Simulation summary

Crystal  Space group  Case  Functional  Remark  Result
Sc3Pd2Al3Si  P31m  neutral scandium vacancy defect, supercell of 54 atoms  r²SCAN-L  -  electronic density of states near the Fermi level (within about 0.4 eV) 0.457 states/eV per atom
Nb2Pt3S8Se2  P-3m1  bismuth at the selenium position, 1 out of 6  r²SCAN+SOC  -  electronic density of states near the Fermi level (within about 0.4 eV) 0.332 states/eV per atom
Pt2Cu  P-1  neutral Pt vacancy (site 2 of 4), 36-atom cell  GGA-PBEsol  -  electronic density of states near the Fermi level (within about 0.4 eV) 0.870 states/eV per atom
Rh18BiP11  C2  -  HSE  -  electronic density of states near the Fermi level (within about 0.4 eV) 0.277 states/eV per atom
Nb2SSeTe2  P3m1  neutral selenium vacancy defect, supercell of 24 atoms  LDA  doubtful: the cells may differ in a second way, such as a distortion that only some of them made, so their differences needn't come from the stated change  electronic density of states near the Fermi level (within about 0.4 eV) 0.566 states/eV per atom
Ti3AuN  Pm-3m  neutral nitrogen vacancy defect, supercell of 35 atoms  GGA-PBEsol  -  electronic density of states near the Fermi level (within about 0.4 eV) 0.966 states/eV per atom; M_tot per cell 0.000 μB; largest on-site spin moment 0.000 μB
SrMgZn2Ge2  P-3m1  neutral Ge vacancy, 24-atom cell  r²SCAN  -  electronic density of states near the Fermi level (within about 0.4 eV) 0.220 states/eV per atom
2H-TaS2  -  molybdenum at the tantalum position, 1 out of 8  HISS  doubtful: the cells may differ in a second way, such as a distortion that only some of them made, so their differences needn't come from the stated change  electronic density of states near the Fermi level (within about 0.4 eV) 0.409 states/eV per atom
CaLaSe2  I41/amd  neutral Se vacancy, 32-atom cell  SG4  -  electronic density of states near the Fermi level (within about 0.4 eV) 0.454 states/eV per atom
Rh2Al3  P-3m1  -  GGA-PBEsol  -  electronic density of states near the Fermi level (within about 0.4 eV) 0.510 states/eV per atom
PdTe2  P-3m1  Ir substituting for Pd, 16.7% Ir  r²SCAN  -  electronic density of states near the Fermi level (within about 0.4 eV) 0.408 states/eV per atom
AuAg5Zn6  P-1  -  GGA-PBEsol  doubtful: the k-mesh, or the interpolation on it, may be too coarse  electronic density of states near the Fermi level (within about 0.4 eV) 0.236 states/eV per atom
Sr4Ca3Au2  C2/m  neutral nitrogen in an interstitial position, supercell of 27 atoms  HSE  -  electronic density of states near the Fermi level (within about 0.4 eV) 0.667 states/eV per atom
WNi3  I4/mmm  neutral nickel vacancy defect (site 1 of 2), supercell of 36 atoms  BEEF-vdW  -  electronic density of states near the Fermi level (within about 0.4 eV) 0.713 states/eV per atom
Zr2VAl3  R-3m  neutral aluminum-on-zirconium antisite defect, supercell of 24 atoms  TM  -  electronic density of states near the Fermi level (within about 0.4 eV) 0.793 states/eV per atom
SrCu2O3  Cmmm  potassium at the strontium position, 1 out of 9  SOGGA  -  electronic density of states near the Fermi level (within about 0.4 eV) 0.305 states/eV per atom